Computed values

Compound; Space group; Case; Functional; Lowest optical phonon frequency at Γ (imaginary shown as negative) [cm^-1]
CaAgAs; I4/mmm; on the lattice of CaLiAs; HSE; 74.61
SrMgNI; P-6m2; -; r²SCAN; 41.70